- gaseous HfI3, name: hafnium triiodide: B2GP-PLYP-D3(BJ)//ωB97X-D3(BJ) (remark: not checked against measurements; a ground state's spin is unsure) adiabatic electron affinity 1.32 eV
- gaseous Te(iPr)2, name: diisopropyltellurium: PBE0-D3(BJ)//ωB97X-D3(BJ) (remark: not checked against measurements; the ion is at best metastable) adiabatic electron affinity (the anion is in loosely held pieces) -0.04 eV, anion vertical detachment energy (the anion is in loosely held pieces) 1.82 eV